r²SCAN on r²SCAN+rVV10 geometries gives a surface Ga atom (bonded to 3 As, and to As of the adsorbate; 0.5 Å below the adsorbate-free surface's top heavy atom) beside intact adsorbed AsH3 on clean GaAs(110) surface (coverage 0.74 per nm²) a net Bader charge of the gallium atom in the ground state of 0.68 e and a q_Bader(Ga) with the core hole (hole charge included) of 0.60 e. r2SCAN gives Al on Ga's site next to Sc on Ga's site in wurtzite GaN (space group P63mc) (charge 0) a Bader atomic charge at a single Ga site (distance to defect centre: 3.9 Å) of 1.61 e, an average partial charge from Bader analysis of 2 gallium atoms 4.2 Å away from the defect center of 1.61 e and an average partial charge from Bader analysis of 2 gallium atoms 4.5 Å away from the defect center of 1.61 e.